First-principles data

| Formula | Symmetry | Theory | Calculated density [g/cm3] | Decomposition energy (negative if stable) [meV/atom] | Cohesive energy of the solid [eV atom⁻¹] | DOS(E_F) [per eV per atom] |
|---|---|---|---|---|---|---|
| Lu₃Au₃Sb₄ | P6₃mc | DFT (r2SCAN) | 10.02 | 80 | 4.05 | 0.27 |